Simulation summary

PbSnIn₂Au₈Sb₄ in Cmmm; BEEF-vdW (remark: doubtful: it includes the strain energy of another functional's geometry); formation energy -0.04 eV per atom
Zr4GeSi in P4/mcc; PET-OMat-S (machine-learned potential); formation energy -0.76 eV per atom
Ba2Au5As3 in P-4m2; MS0 (remark: doubtful: it includes the strain energy of another functional's geometry); formation energy -0.55 eV per atom
NbW4S10 in Cm; HSE06+D3(BJ) (remark: doubtful: it includes the strain energy of another functional's geometry); formation energy -1.05 eV per atom
TaTiSb in I4/mmm; vdW-DF-cx (remark: doubtful: it includes the strain energy of another functional's geometry); formation energy -0.30 eV per atom
W₃IrZrHf in R3m; r2SCAN+D3(BJ); formation energy -0.30 eV per atom
Ir₂As₂TeSe in P2₁; r2SCAN meta-GGA; formation energy -0.55 eV per atom
IrZrHf₂N in Cmcm; r2SCAN+rVV10+SOC (remark: doubtful: it includes the strain energy of another functional's geometry); formation energy -1.33 eV per atom
In₃Ir₂Sc₃ in P-62m; r2SCAN+D3(BJ)-ATM+SOC (remark: doubtful: it includes the strain energy of another functional's geometry); formation energy -0.77 eV per atom
ThNpO2Se2 in Imma; DFT (PBEsol); formation energy -2.52 eV per atom
Y6ScInN8 in P2/m; PET-OMat-S+D3(BJ) (machine-learned potential); formation energy -1.69 eV per atom
Ra2ScSbO6 in Fm-3m; r2SCAN meta-GGA; formation energy -2.86 eV per atom
Au₂SrBa₃O in Immm; TM (remark: doubtful: it includes the strain energy of another functional's geometry); formation energy -1.06 eV per atom
PtCo₃Ir₄Sr₈ in R3m; DFT (PBEsol); formation energy -0.16 eV per atom
Li4CaSb2 in R-3m; PBEsol+D3(BJ) (remark: doubtful: it includes the strain energy of another functional's geometry); formation energy -0.79 eV per atom
Cd2Zn8Se7STe2 in C2; DFT-LDA (remark: doubtful: it includes the strain energy of another functional's geometry); formation energy -0.49 eV per atom